## Cu6NaKS4 (R-3m, No. 166)
DFT-r2SCAN results
net magnetization: 0.00 μB/atom

## Ti9Ge7 (P312, No. 149)
DFT-PBEsol results
net magnetization: 0.00 μB/atom

## CuLi2 (P6/mmm, No. 191)
DFT-r2SCAN results
net magnetization: 0.00 μB/atom

## Mg2Ge5N8 (P21/m)
DFT-r2SCAN results
net magnetization: 0.00 μB/atom

## ThMgSe3 (Cmcm, No. 63)
DFT-r2SCAN results
net magnetization: 0.00 μB/atom

## TlBi (P-3m1)
r2SCAN+rVV10 results
net magnetization: 0.00 μB/atom

## cervantite (SbO2)
DFT-r2SCAN results
net magnetization: 0.00 μB/atom

## MoSnO2S2 (P3m1, No. 156)
r2SCAN+rVV10 results
net magnetization: 0.00 μB/atom

## BaTl4Se7 (Pmn2_1, No. 31)
r2SCAN+rVV10 results
net magnetization: 0.00 μB/atom

## Ag2TiO3 (P63/mcm)
r2SCAN+U results
net magnetization: 0.00 μB/atom

## MoReS3Cl (P-1)
r2SCAN+rVV10 results
net magnetization: 0.00 μB/atom

## Cs2NO3Br (Pnma, No. 62)
r2SCAN+rVV10 results
net magnetization: 0.00 μB/atom

## Y5Ga2Pb13 (P4/mmm)
DFT-r2SCAN results
net magnetization: 0.00 μB/atom

## BiMg2NaSe (P2_1/c, No. 14)
r2SCAN+rVV10 results
net magnetization: 0.00 μB/atom

## Ti4SbN4 (I4/mmm, No. 139)
DFT-r2SCAN results
net magnetization: 0.00 μB/atom

## B19 IrW
DFT-r2SCAN results
net magnetization: 0.00 μB/atom

## BN (F-43m)
HSEsol results
net magnetization: 0.00 μB/atom

## Ti3N2Se (P-6m2, No. 187)
DFT-r2SCAN results
net magnetization: 0.00 μB/atom

## Mg49Ge17Bi6Sb4 (F-43m)
DFT-r2SCAN results
net magnetization: 0.00 μB/atom

## Co5Mn6Ge (Cmmm, No. 65)
DFT-r2SCAN results
net magnetization: 2.21 μB/atom

## Ga2BeGeN4 (Pc, No. 7)
DFT-r2SCAN results
net magnetization: 0.00 μB/atom

## ordered HgTe0.8Se0.2 (R3m, No. 160)
r2SCAN+rVV10 results
net magnetization: 0.00 μB/atom

## Ag3Au3Ge10P12 (R3m)
r2SCAN+rVV10 results
net magnetization: 0.00 μB/atom

## Zr3O3N2 (Cmcm, No. 63)
DFT-r2SCAN results
net magnetization: 0.00 μB/atom